DFT results

formula	theory	distance to the nearest W atom (at its lowest site) [Å]	height above the clean surface's outermost atom (at its lowest site) [Å]	Bader charge (at its lowest site) [e]	magnitude of its Hirshfeld spin moment (at its lowest site) [μB]
Ir adatom on W(211)	DFT-PBEsol	2.45	1.10	-0.92	0.00